Calculated properties

With LAK, we obtain for the (110) surface of LiAlTe2 (space group I-42d) (11.2 Å film) an E_vac − E_VBM of 5.91 eV.